Computed values

bare TiN(100), TiI4 adsorbed on a full inhibitor layer of aniline (bound by aniline → C6H6N* + ½ H2; 4.5 per nm²), less one molecule per cell,, 1.78 nm² cell | r²SCAN+rVV10 | smallest separation between an I atom of the molecule and an H atom of an inhibitor 3.22 Å | height of the precursor Ti atom above the topmost heavy atom of the undisturbed layer 2.4 Å | net Bader charge on the adsorbed molecule -0.27 e